Computed values

[optB86b-vdW on r2SCAN geometries] Os [No. 194], vacancy-mediated migration of Sb, substituting for Os, as a complex with a vacant Os site (remark: the same calculation in r2SCAN missed its lab check on differences between solutes): Q with thermal equilibrium vacancies = 5.70 eV, E_a for diffusion at constant c_v = 2.39 eV
[PBE0-D3(BJ)/SMD//B3LYP-D4] the aqueous reaction H2O2 + SiH(OH)2(NHSiH3) → SiH3(NH2) + SiH(OH)2(OOH), undissociated molecules at 1 mol/L in pure water, no explicit solvent (remark: checked against only a few measurements): reaction free energy at 25 °C = -10.0 kJ mol⁻¹
[r²SCAN] In-Ga-Zn oxide (amorphous, 1:4:1 metal atomic ratio), Ga atom (bonded to 4 O; 3.91 Å from the defect) at an O vacancy (charge 0; the missing O was bonded to 1 In and 2 Ga; nearest metals Ga at 1.3 Å, In at 1.9 Å, Ga at 2.0 Å, Zn at 3.3 Å and Ga at 3.4 Å) (remark: such values missed their lab check; a learned potential made the glass): NQCC C_Q for Ga-71 = 13.2 MHz, quadrupolar asymmetry = 0.63
[r²SCAN] Sb-doped Cu(111)/bcc Ta(110) coincidence interface, most open Cu lattice site, one substitutional solute per 0.78 nm² of interface, 14:10 surface-cell coincidence, 10.2° rotation between lattices, Ta strain 3.1% / -2.7% (remark: not checked against measurements; an idealized interface, with no sites tried inside the Ta): dopant or impurity segregation energy, bulk Cu substitutional site as zero (negative if trapped) = -0.64 eV
[ωB97X-D3(BJ)] intermediate of the gas-phase reaction CoCp2 + Si(OH)3(Si(OH)3) → Co(Si(OH)3)Cp + Si(OH)3(cyclo[CHCHCHCHCH]), doublet, whose only reacting bonds are the old Co-C and the new Co-Si; second reactant: a molecular model of an oxygen vacancy, which is an Si-Si bond; surface modeled: silica: S − S(separated reactants) at 298 K and 1 bar = -211.4 J/(mol K), length of the extra cobalt-silicon bond connecting the two reaction partners = 2.21 Å, Mayer bond order for the additional inter-reactant Co-Si bond = 0.73, net Hirshfeld charge on the first reactant moiety = 0.14 e, N_α − N_β on the first reactant fragment = 1.07
[r2SCAN-D4//ωB97X-D3(BJ)] gas-phase dissociative electron attachment e⁻ + La(OH)(OEt)2 → La(OH)(OEt) + OEt⁻ (remark: not checked against measurements): reaction threshold energy from thermochemistry at 0 K = 2.86 eV
[HSE06 on r2SCAN geometries] amorphous In-Ga mixed oxide with a molar In-to-Ga ratio of 1:1, In atom (bonded to 4 O and 1 H; to 5 O without the defect; 1.89 Å from the defect) at an O vacancy holding one H (charge +1; as H on metal; the missing O was bonded to 1 In and 2 Ga; nearest metals Ga at 1.6 Å, In at 2.2 Å, Ga at 2.8 Å, In at 3.4 Å and Ga at 3.6 Å) (remark: such values missed their lab check, which had only other elements; a learned potential made the glass; includes a lasting rearrangement of the glass; the sign means little, as η is near 1): indium-115 quadrupolar coupling C_Q = 269 MHz
[PBEsol on r2SCAN geometries] substitutional Ge on the Mo site in amorphous Mo2C, site average (remark: not checked against measurements; a learned potential made the glass; only 1 site gave a value; sites were chosen for an easy hop of the host's atom): hopping barrier to a neighbouring vacant Mo site = 1.21 eV, vacancy-assisted diffusion activation energy measured from the Mo self-diffusion value (difference of migration barriers, less the binding to the vacancy) = 0.39 eV